Calculated properties

compound & system & theory & remark & log10 of the forward rate constant in s⁻¹ at 200 °C, per site at unit coverages & log10 of the forward rate constant in s⁻¹ at 300 °C, per site at unit coverages & log10 of the forward rate constant in s⁻¹ at 400 °C, per site at unit coverages & log₁₀(k_−1/s⁻¹), reverse step, per site with θ = 1 for each reacting adsorbate, T = 300 °C \\
\hline
reaction Ir(MeCp)(chd)* + O* → Ir(cyclo[CH2CHCHCHCHCH])(MeCp)* + OH* on Ir(111) & chd: 1,3-cyclohexadiene & harmonic transition-state theory on r²SCAN+rVV10//rev-vdW-DF2 & the same calculation in rev-vdW-DF2 missed its lab check on barriers & -1.4 & 1.3 & 3.2 & -22.4 \\